Relaxed structures from a DFT study of atomic O adsorbed on Rh(211) precovered with 2.8 CH2CHCH2 per nm²

They can include metastable forms and reference structures, such as a clean host or a free molecule. Learned potentials proposed many of the starting structures, and made any amorphous part.

A slab (C9H15ORh72), relaxed in rev-vdW-DF2 with the first 36 atoms held:
97
Lattice="10.4379 0 0 -2.0876 10.227 0 0 0 25" pbc="T T F"
Rh 9.394 0.852 6
Rh 7.307 2.557 6
Rh 5.219 4.261 6
Rh 3.131 5.966 6
Rh 1.044 7.67 6
Rh -1.044 9.375 6
Rh 3.479 0 6.778
Rh 1.392 1.704 6.778
Rh -0.696 3.409 6.778
Rh 7.654 5.114 6.778
Rh 5.567 6.818 6.778
Rh 3.479 8.523 6.778
Rh 5.915 0.852 7.556
Rh 3.827 2.557 7.556
Rh 1.74 4.261 7.556
Rh -0.348 5.966 7.556
Rh 8.002 7.67 7.556
Rh 5.915 9.375 7.556
Rh 0 0 8.334
Rh 8.35 1.704 8.334
Rh 6.263 3.409 8.334
Rh 4.175 5.114 8.334
Rh 2.088 6.818 8.334
Rh 0 8.523 8.334
Rh 2.436 0.852 9.112
Rh 0.348 2.557 9.112
Rh 8.698 4.261 9.112
Rh 6.611 5.966 9.112
Rh 4.523 7.67 9.112
Rh 2.436 9.375 9.112
Rh 6.959 0 9.89
Rh 4.871 1.704 9.89
Rh 2.783 3.409 9.89
Rh 0.696 5.114 9.89
Rh -1.392 6.818 9.89
Rh 6.959 8.523 9.89
Rh 9.387 0.849 10.645
Rh 7.298 2.552 10.643
Rh 1.044 7.671 10.643
Rh -1.05 9.357 10.649
Rh 5.206 4.251 10.653
Rh 3.117 5.96 10.654
Rh 1.379 1.684 11.395
Rh 9.714 3.398 11.423
Rh 7.636 5.092 11.426
Rh 5.538 6.815 11.413
Rh 3.462 8.514 11.446
Rh 1.399 10.203 11.441
Rh -0.341 5.976 12.147
Rh 5.924 0.848 12.225
Rh 3.825 2.57 12.182
Rh 1.734 4.253 12.207
Rh 7.992 7.669 12.201
Rh 5.909 9.373 12.191
Rh 8.342 1.704 13.018
Rh 6.258 3.412 13.033
Rh 4.174 5.115 13.004
Rh 2.057 6.795 12.998
Rh -0.021 8.519 13.013
Rh -2.084 10.222 13.005
Rh 2.427 0.863 13.693
Rh 0.339 2.505 13.678
Rh 6.559 5.981 13.688
Rh 8.653 4.217 13.769
Rh 4.482 7.642 13.806
Rh 2.387 9.35 13.893
Rh 0.678 5.067 14.445
Rh 9.004 6.807 14.45
Rh 7.006 0.042 14.474
Rh 4.818 1.726 14.458
Rh 2.754 3.42 14.491
Rh 6.996 8.512 14.487
O -1.027 5.146 15.44
H 3.062 6.474 15.728
C 3.722 7.352 15.761
H 0.978 7.949 15.759
C 1.637 8.819 15.847
H 8.663 1.48 16.017
C 3.034 8.616 15.975
H -1.903 10.046 16.044
C 7.965 0.664 16.246
H 4.394 4.589 16.281
C 7.824 9.247 16.287
H 1.185 9.696 16.32
C 4.905 2.484 16.405
C 3.961 3.587 16.367
H 4.62 7.194 16.374
H 3.606 9.417 16.459
C 6.457 9.595 16.501
H 5.949 2.784 16.558
C 2.569 3.479 16.625
H 7.146 0.964 16.91
H 2.016 4.364 16.95
H 8.24 8.419 16.869
H 4.601 1.622 17.022
H 2.157 2.526 16.975
H 5.85 8.887 17.075

A slab (C9H15ORh72), relaxed in rev-vdW-DF2 with the first 36 atoms held:
97
Lattice="10.4379 0 0 -2.0876 10.227 0 0 0 25" pbc="T T F"
Rh 9.394 0.852 6
Rh 7.307 2.557 6
Rh 5.219 4.261 6
Rh 3.131 5.966 6
Rh 1.044 7.67 6
Rh -1.044 9.375 6
Rh 3.479 0 6.778
Rh 1.392 1.704 6.778
Rh -0.696 3.409 6.778
Rh 7.654 5.114 6.778
Rh 5.567 6.818 6.778
Rh 3.479 8.523 6.778
Rh 5.915 0.852 7.556
Rh 3.827 2.557 7.556
Rh 1.74 4.261 7.556
Rh -0.348 5.966 7.556
Rh 8.002 7.67 7.556
Rh 5.915 9.375 7.556
Rh 0 0 8.334
Rh 8.35 1.704 8.334
Rh 6.263 3.409 8.334
Rh 4.175 5.114 8.334
Rh 2.088 6.818 8.334
Rh 0 8.523 8.334
Rh 2.436 0.852 9.112
Rh 0.348 2.557 9.112
Rh 8.698 4.261 9.112
Rh 6.611 5.966 9.112
Rh 4.523 7.67 9.112
Rh 2.436 9.375 9.112
Rh 6.959 0 9.89
Rh 4.871 1.704 9.89
Rh 2.783 3.409 9.89
Rh 0.696 5.114 9.89
Rh -1.392 6.818 9.89
Rh 6.959 8.523 9.89
Rh 7.294 2.542 10.65
Rh 3.118 5.947 10.649
Rh 1.032 7.66 10.65
Rh 9.394 0.843 10.658
Rh 5.205 4.244 10.656
Rh -1.066 9.368 10.661
Rh 1.371 1.685 11.417
Rh 9.728 3.397 11.393
Rh 7.644 5.103 11.391
Rh 5.538 6.804 11.422
Rh 3.475 8.504 11.418
Rh 1.371 10.216 11.396
Rh 5.922 0.848 12.2
Rh 3.839 2.542 12.234
Rh 1.738 4.272 12.19
Rh -0.335 5.965 12.217
Rh 7.999 7.685 12.192
Rh 5.93 9.395 12.161
Rh 8.348 1.706 13.017
Rh 6.268 3.4 13.015
Rh 4.175 5.106 13.018
Rh 2.086 6.825 13.02
Rh -0.002 8.512 12.997
Rh 10.43 0.006 13.235
Rh 2.437 0.866 13.724
Rh 0.319 2.608 13.691
Rh 8.675 4.249 13.701
Rh 6.605 5.901 13.683
Rh 2.392 9.362 13.68
Rh 4.465 7.625 13.786
Rh 8.964 6.787 14.444
Rh 6.924 0.011 14.492
Rh 4.865 1.658 14.496
Rh 2.734 3.411 14.451
Rh 0.68 5.123 14.501
Rh 6.92 8.429 14.465
C 0.358 0.135 15.352
O 5.154 8.48 15.45
H 1.469 0.26 15.508
H -0.157 1.043 15.704
C 8.222 9.129 16.002
H -0.233 8.243 16.134
H 2.347 6.334 16.23
C -1.309 7.995 16.161
C 7.141 1.02 16.332
H 8.073 1.597 16.291
C 1.962 5.313 16.331
C 5.931 1.832 16.406
C 2.936 4.239 16.357
H 6.051 2.921 16.473
H 3.983 4.548 16.465
C 4.648 1.264 16.607
C 0.589 5.128 16.639
H 4.574 0.186 16.784
H 7.463 9.266 16.787
H 7.18 0.173 17.03
H 3.844 1.86 17.032
H 2.655 3.396 17.005
H 0.253 4.147 16.991
H 0.012 5.972 17.011
H 8.861 7.319 16.985

A slab (C9H15ORh72), relaxed in rev-vdW-DF2 with the first 36 atoms held:
97
Lattice="10.4379 0 0 -2.0876 10.227 0 0 0 25" pbc="T T F"
Rh 9.394 0.852 6
Rh 7.307 2.557 6
Rh 5.219 4.261 6
Rh 3.131 5.966 6
Rh 1.044 7.67 6
Rh -1.044 9.375 6
Rh 3.479 0 6.778
Rh 1.392 1.704 6.778
Rh -0.696 3.409 6.778
Rh 7.654 5.114 6.778
Rh 5.567 6.818 6.778
Rh 3.479 8.523 6.778
Rh 5.915 0.852 7.556
Rh 3.827 2.557 7.556
Rh 1.74 4.261 7.556
Rh -0.348 5.966 7.556
Rh 8.002 7.67 7.556
Rh 5.915 9.375 7.556
Rh 0 0 8.334
Rh 8.35 1.704 8.334
Rh 6.263 3.409 8.334
Rh 4.175 5.114 8.334
Rh 2.088 6.818 8.334
Rh 0 8.523 8.334
Rh 2.436 0.852 9.112
Rh 0.348 2.557 9.112
Rh 8.698 4.261 9.112
Rh 6.611 5.966 9.112
Rh 4.523 7.67 9.112
Rh 2.436 9.375 9.112
Rh 6.959 0 9.89
Rh 4.871 1.704 9.89
Rh 2.783 3.409 9.89
Rh 0.696 5.114 9.89
Rh -1.392 6.818 9.89
Rh 6.959 8.523 9.89
Rh 9.381 0.845 10.647
Rh 7.294 2.543 10.648
Rh 5.204 4.247 10.658
Rh 3.122 5.953 10.653
Rh 1.033 7.658 10.663
Rh -1.051 9.363 10.655
Rh 1.372 1.692 11.407
Rh 9.717 3.409 11.427
Rh 7.643 5.102 11.403
Rh 5.561 6.796 11.429
Rh 3.473 8.511 11.4
Rh 1.381 10.226 11.392
Rh 5.91 0.863 12.184
Rh 3.833 2.553 12.22
Rh 1.746 4.276 12.192
Rh -0.339 5.969 12.226
Rh 8.011 7.679 12.186
Rh 5.932 9.387 12.205
Rh 10.435 0.004 13.019
Rh 8.349 1.714 13.018
Rh 6.235 3.384 12.993
Rh 4.174 5.114 13.027
Rh 2.107 6.835 13.031
Rh 0.004 8.515 13.023
Rh 2.404 0.843 13.698
Rh 0.322 2.553 13.692
Rh 4.531 7.667 13.707
Rh 2.422 9.358 13.689
Rh 8.665 4.226 13.771
Rh 6.573 5.939 13.781
Rh 4.819 10.212 14.441
Rh 4.825 1.642 14.5
Rh 2.718 3.375 14.451
Rh 0.697 5.08 14.493
Rh -1.389 6.853 14.532
Rh 6.921 8.541 14.469
O 7.806 5.298 15.204
H -0.131 8.985 15.782
C -0.564 8.036 16.12
H 8.097 10.14 16.184
C 7.081 0.83 16.34
C 7.62 9.161 16.333
H 8.073 1.29 16.418
C 5.955 1.747 16.4
C 2.811 4.185 16.378
C 1.728 5.156 16.426
H 6.175 2.821 16.453
H 3.823 4.588 16.514
H 1.996 6.216 16.507
C 8.499 8.028 16.485
C 4.627 1.296 16.61
C 0.377 4.753 16.584
H 0.133 7.392 16.659
H 4.462 0.231 16.804
H 0.165 3.694 16.765
H 2.612 3.286 16.98
H -0.379 5.435 16.973
H 6.76 9.18 17.008
H 4.878 10.153 16.959
H 3.893 1.963 17.053
H 8.122 7.178 17.064

A slab (C9H15ORh72), relaxed in rev-vdW-DF2 with the first 36 atoms held:
97
Lattice="10.4379 0 0 -2.0876 10.227 0 0 0 25" pbc="T T F"
Rh 9.394 0.852 6
Rh 7.307 2.557 6
Rh 5.219 4.261 6
Rh 3.131 5.966 6
Rh 1.044 7.67 6
Rh -1.044 9.375 6
Rh 3.479 0 6.778
Rh 1.392 1.704 6.778
Rh -0.696 3.409 6.778
Rh 7.654 5.114 6.778
Rh 5.567 6.818 6.778
Rh 3.479 8.523 6.778
Rh 5.915 0.852 7.556
Rh 3.827 2.557 7.556
Rh 1.74 4.261 7.556
Rh -0.348 5.966 7.556
Rh 8.002 7.67 7.556
Rh 5.915 9.375 7.556
Rh 0 0 8.334
Rh 8.35 1.704 8.334
Rh 6.263 3.409 8.334
Rh 4.175 5.114 8.334
Rh 2.088 6.818 8.334
Rh 0 8.523 8.334
Rh 2.436 0.852 9.112
Rh 0.348 2.557 9.112
Rh 8.698 4.261 9.112
Rh 6.611 5.966 9.112
Rh 4.523 7.67 9.112
Rh 2.436 9.375 9.112
Rh 6.959 0 9.89
Rh 4.871 1.704 9.89
Rh 2.783 3.409 9.89
Rh 0.696 5.114 9.89
Rh -1.392 6.818 9.89
Rh 6.959 8.523 9.89
Rh 9.387 0.846 10.649
Rh 7.296 2.542 10.647
Rh 5.212 4.253 10.641
Rh 3.121 5.958 10.643
Rh 1.028 7.658 10.648
Rh -1.056 9.365 10.655
Rh 1.375 1.689 11.447
Rh 9.746 3.382 11.445
Rh 7.643 5.095 11.404
Rh 5.55 6.798 11.401
Rh 3.452 8.509 11.402
Rh 1.37 10.22 11.42
Rh 5.914 0.856 12.205
Rh 3.828 2.547 12.191
Rh 1.749 4.253 12.227
Rh -0.351 5.983 12.181
Rh 7.999 7.67 12.213
Rh 5.912 9.376 12.164
Rh 8.325 1.714 13.01
Rh 6.266 3.418 13.003
Rh 4.172 5.109 13.012
Rh 2.078 6.823 13.025
Rh 0.01 8.53 13.005
Rh 8.331 10.202 12.984
Rh 8.685 4.279 13.695
Rh 6.587 5.966 13.692
Rh 4.47 7.622 13.67
Rh 2.448 9.387 13.702
Rh 2.408 0.84 13.807
Rh 0.312 2.554 13.907
Rh 4.927 1.703 14.493
Rh 2.834 3.424 14.465
Rh 0.658 5.152 14.456
Rh 9.018 6.843 14.49
Rh 6.899 8.451 14.491
Rh 4.842 10.201 14.499
H 9.865 0.546 15.607
C 1.607 0.566 15.747
C 0.296 1.203 15.704
O 6.008 9.493 15.811
H -0.535 9.708 15.878
H 6.431 3.365 15.959
C 0.05 2.547 16.06
H 4.344 4.889 16.081
C 5.793 2.521 16.25
H 0.362 8.043 16.15
H 9.468 2.851 16.312
C 3.722 4.006 16.279
C -0.094 7.061 16.311
H 2.328 1.036 16.426
C 0.833 5.953 16.381
C 4.417 2.763 16.515
H 1.886 6.242 16.488
H 0.842 3.107 16.564
C 8.961 6.998 16.625
H 6.299 1.73 16.812
H 2.874 4.206 16.945
H 8.443 7.91 16.933
H 0.529 5.129 17.044
H 8.549 6.072 17.041
H 3.888 2.007 17.104

A slab (C9H15Rh72), relaxed in rev-vdW-DF2 with the first 36 atoms held:
96
Lattice="10.4379 0 0 -2.0876 10.227 0 0 0 25" pbc="T T F"
Rh 9.394 0.852 6
Rh 7.307 2.557 6
Rh 5.219 4.261 6
Rh 3.131 5.966 6
Rh 1.044 7.67 6
Rh -1.044 9.375 6
Rh 3.479 0 6.778
Rh 1.392 1.704 6.778
Rh -0.696 3.409 6.778
Rh 7.654 5.114 6.778
Rh 5.567 6.818 6.778
Rh 3.479 8.523 6.778
Rh 5.915 0.852 7.556
Rh 3.827 2.557 7.556
Rh 1.74 4.261 7.556
Rh -0.348 5.966 7.556
Rh 8.002 7.67 7.556
Rh 5.915 9.375 7.556
Rh 0 0 8.334
Rh 8.35 1.704 8.334
Rh 6.263 3.409 8.334
Rh 4.175 5.114 8.334
Rh 2.088 6.818 8.334
Rh 0 8.523 8.334
Rh 2.436 0.852 9.112
Rh 0.348 2.557 9.112
Rh 8.698 4.261 9.112
Rh 6.611 5.966 9.112
Rh 4.523 7.67 9.112
Rh 2.436 9.375 9.112
Rh 6.959 0 9.89
Rh 4.871 1.704 9.89
Rh 2.783 3.409 9.89
Rh 0.696 5.114 9.89
Rh -1.392 6.818 9.89
Rh 6.959 8.523 9.89
Rh 9.385 0.845 10.647
Rh 7.299 2.542 10.646
Rh 5.212 4.255 10.645
Rh 3.121 5.959 10.646
Rh 1.03 7.66 10.652
Rh -1.058 9.37 10.654
Rh 1.373 1.691 11.439
Rh 9.745 3.382 11.438
Rh 7.643 5.09 11.4
Rh 5.547 6.796 11.4
Rh 3.45 8.509 11.401
Rh 1.365 10.221 11.417
Rh 5.896 0.867 12.191
Rh 3.821 2.549 12.191
Rh 1.744 4.251 12.224
Rh -0.349 5.977 12.18
Rh 8.014 7.657 12.198
Rh 5.91 9.372 12.183
Rh 8.329 1.714 13.014
Rh 6.264 3.417 13.01
Rh 4.165 5.111 13.018
Rh 2.082 6.818 13.03
Rh 0.01 8.527 13.01
Rh 8.329 10.206 12.978
Rh 8.68 4.275 13.691
Rh 6.585 5.95 13.689
Rh 4.496 7.656 13.689
Rh 2.425 9.379 13.701
Rh 2.406 0.834 13.807
Rh 0.297 2.539 13.903
Rh 6.877 8.465 14.408
Rh 4.848 10.172 14.406
Rh 4.916 1.698 14.494
Rh 2.819 3.412 14.466
Rh 0.654 5.14 14.458
Rh 9.016 6.835 14.487
H 9.882 0.409 15.497
C 1.608 0.56 15.75
C 0.268 1.123 15.664
H -0.471 9.704 15.899
C -0.08 2.443 16.03
H 6.444 3.332 15.974
H 4.326 4.823 16.121
H 9.309 2.681 16.234
H 0.359 8.007 16.164
C 5.816 2.477 16.253
C 3.716 3.926 16.294
C -0.127 7.038 16.318
H 2.281 1.086 16.437
C 0.771 5.905 16.403
C 4.435 2.691 16.519
H 1.827 6.167 16.547
H 0.65 3.039 16.583
C 8.921 7.017 16.612
H 6.332 1.682 16.801
H 8.431 7.95 16.909
H 2.861 4.101 16.96
H 0.428 5.082 17.046
H 8.475 6.111 17.036
H 3.919 1.92 17.099
